Computed values

Within r²SCAN, for the best-conducting or the mean polarisation, ThRu3C (Pm-3m) is found to have an energy of the lowest plasmon for the best-conducting or the mean polarisation of 12.79 eV.